Calculated properties

Task: estimate the r2SCAN ΔSCF on HSE06 geometries result for a Hf atom (bonded to 6 O at 1.92 to 2.71 Å and 1 Si at 2.60 Å; 2.2 Å from the defect's centre; 1.2 Å into the orthorhombic Hf0.5Zr0.5O2 from the interface) at an O vacancy (charge -2; 0.4 Å into the orthorhombic Hf0.5Zr0.5O2 from the interface) in a stack of interface model of orthorhombic Hf₀.₅Zr₀.₅O₂(100) on a-SiO₂ (remark: atoms' shifts narrowly missed their lab check; one small model of the interface; the alloy is an ordered stand-in; the frozen core made Hf's shifts 21% too large in test molecules).
Answer: ΔBE Hf 4f vs. the mean reference line in pristine orthorhombic Hf₀.₅Zr₀.₅O₂ -1.73 eV

Q: What does r2SCAN ΔSCF give for Hf on Al's site next to Zn on Al's site in alpha-Al2O3 (space group R-3c) (charge 0, atom: Hf with 6 O at 2.02 to 2.05 Å, part of the defect) (remark: such values missed their lab check, which had only other elements; the frozen core may make Hf's shifts 10 to 20% too large)?
A: The Hf 4f core-level shift with respect to Hf_Al in the +1 charge state is -0.74 eV, the initial-state term of ΔEB(Hf 4f) (reference: Hf on the Al site, defect charge +1) is -0.75 eV and the Hf 4f XPS shift due to final-state effects (referenced to hafnium substituting for aluminum in the +1 charge state) is 0.01 eV.

Q: What does r2SCAN ΔSCF on HSE06 geometries give for a Hf atom (bonded to 7 O at 2.04 to 2.48 Å; 4.6 Å from the defect's centre; 1.2 Å into the monoclinic HfO2 from the interface) at interstitial H (charge +1; 0.6 Å into the amorphous SiO2 from the interface) in a stack of monoclinic HfO2(001) on amorphous SiO2 (remark: atoms' shifts narrowly missed their lab check; one small model of the interface; the frozen core made Hf's shifts 21% too large in test molecules)?
A: The ΔEB(Hf 4f) relative to the same atom in the defect-free system is 0.30 eV.

Task: estimate the PBEsol ΔSCF on r2SCAN geometries result for the (Y_Al–Hf_Al) defect complex in w-AlN (charge +1, atom: Hf with 5 N at 2.02 to 2.77 Å, part of the defect) (remark: such values missed their lab check, which had only other elements; the frozen core may make Hf's shifts 10 to 20% too large).
Answer: Hf 4f core-level shift with respect to Hf_Al in the +1 charge state -0.21 eV

Q: What does r2SCAN ΔSCF on HSE06 geometries give for a Hf atom (bonded to 7 O at 1.95 to 2.48 Å; 2.5 Å from the defect's centre; 4.7 Å into the amorphous HfO2 from the SiO2/HfO2 interface nearest the channel's upper face) at an O vacancy (charge +2; 4.5 Å into the amorphous HfO2 from the SiO2/HfO2 interface nearest the channel's upper face) in a stack of (001) silicon with HfO₂ over an interlayer of SiO₂ (remark: atoms' shifts narrowly missed their lab check; one small model of the interface; includes a wider rearrangement of the stack; a final state kept from drawing electrons into an empty level; the frozen core made Hf's shifts 21% too large in test molecules)?
A: The Hf 4f core-level shift with respect to the mean binding energy in the interior of a-HfO₂ without the defect is -0.04 eV.

Q: What does r2SCAN ΔSCF give for a Hf atom (bonded to 7 O at 2.03 to 2.57 Å; bonded to the added O; 2.9 Å into the monoclinic HfO2(010) from the electrode's outer plane) at interstitial O (1.9 Å into the monoclinic HfO2(010) from the electrode's outer plane) in a stack of Pt(111)/m-HfO₂(010)/Pt(111) MIM stack (remark: atoms' shifts narrowly missed their lab check; one small model of the interface; the frozen core made Hf's shifts 21% too large in test molecules)?
A: The ΔEB(Hf 4f) relative to the same atom in the defect-free system is -0.20 eV.

Task: estimate the r2SCAN ΔSCF result for the (Oᵢ–Hf_Si) defect complex in beta-Si₃N₄ (space group P6₃/m) (charge -2, atom: Hf with 5 N at 2.00 to 2.95 Å and 1 O at 2.05 Å, part of the defect) (remark: such values missed their lab check, which had only other elements; the frozen core may make Hf's shifts 10 to 20% too large).
Answer: Hf 4f core-level shift with respect to Hf_Si in the 0 charge state -1.04 eV, initial-state term of ΔEB(Hf 4f) (reference: Hf on the Si site, defect charge 0) -1.04 eV and Hf 4f XPS shift due to final-state effects (referenced to hafnium substituting for silicon in the 0 charge state) 0.00 eV

Task: estimate the HSE06 ΔSCF on HSE06+D3(BJ) geometries result for a Hf atom (bonded to 6 O at 1.97 to 2.48 Å; 4.8 Å from the defect's centre; 3.5 Å into the amorphous HfO2 from the interface) at an O vacancy with added H (charge +3; 0.9 Å into the amorphous HfO2 from the interface) in a stack of amorphous HfO2 on monolayer WSe2 (remark: atoms' shifts narrowly missed their lab check; one small model of the interface; includes a wider rearrangement of the stack; an unsure alignment; atoms move off their sites; the passivant doesn't stay bonded at the defect; the frozen core made Hf's shifts 21% too large in test molecules).
Answer: Hf 4f core-level shift with respect to the mean binding energy in the interior of a-HfO₂ without the defect 0.50 eV

Task: estimate the r2SCAN ΔSCF on HSE06 geometries result for a Hf atom (bonded to 8 O at 1.99 to 2.40 Å; 3.2 Å from the defect's centre; 2.9 Å into the amorphous HfO2 from the interface) at an O vacancy with added N (charge +4; spin moment 1 μB; 0.3 Å into the amorphous HfO2 from the interface) in a stack of amorphous HfO2 on amorphous InGa3Zn2O8 (remark: atoms' shifts narrowly missed their lab check; one small model of the interface; the mean of any spin-split line; includes a wider rearrangement of the stack; atoms move off their sites; the frozen core made Hf's shifts 21% too large in test molecules).
Answer: ΔEB(Hf 4f) relative to the same atom in the defect-free system 0.33 eV

Task: estimate the r2SCAN ΔSCF result for the (Y_Hf–C_O) defect complex in ZrHfO₄ (space group Pc) (polar orthorhombic phase, Hf and Zr in alternate (001) planes, charge -1, on the O site with 2 Hf at 2.12 to 2.24 Å and 2 Zr at 2.15 to 2.26 Å, atom: Hf with 6 O at 2.04 to 2.22 Å and 1 C at 2.12 Å, 2.1 Å from the defect) (remark: such values missed their lab check, which had only other elements; the frozen core may make Hf's shifts 10 to 20% too large).
Answer: Hf 4f core-level shift relative to the perfect crystal -1.00 eV, initial-state component of the hafnium 4f XPS chemical shift, referenced to the defect-free host -0.76 eV and ΔEB(Hf 4f) due to final-state effects (vs. the pristine host) -0.24 eV

Task: estimate the LAK ΔSCF on r2SCAN geometries result for a Hf atom (bonded to 6 O at 2.03 to 2.29 Å; 2.2 Å from the defect's centre; 3.2 Å into the monoclinic HfO2(010) from the electrode's outer plane) at an O vacancy (4.3 Å into the monoclinic HfO2(010) from the electrode's outer plane) in a stack of monoclinic HfO2(010) between Mo(110) electrodes with 5.6 more O per nm² (remark: atoms' shifts narrowly missed their lab check; one small model of the interface; a lower structure may be missing; the shift's zero is unsure by a few tenths of an eV; the frozen core made Hf's shifts 21% too large in test molecules).
Answer: binding-energy shift of the Hf 4f photoelectron line from its mean position in defect-free m-HfO₂(010) at 3–5.5 Å from the metal -0.56 eV